Cu3 Si1 (space group Pmm2, orthorhombic) / r2SCAN / resistivity times mean free path along worst axis 9.85 ×10⁻¹⁶ Ω m²
La2Pd6P (space group R-3m) / r2SCAN / resistivity times mean free path along worst axis 19.6 ×10⁻¹⁶ Ω m²
Ru5 Sc4 W1 (space group P4/mmm, tetragonal) / r2SCAN / resistivity times mean free path along worst axis 30.3 ×10⁻¹⁶ Ω m²
Au2 Pd1 Zn8 (space group Imm2, orthorhombic) / r2SCAN / resistivity times mean free path along worst axis 16.4 ×10⁻¹⁶ Ω m²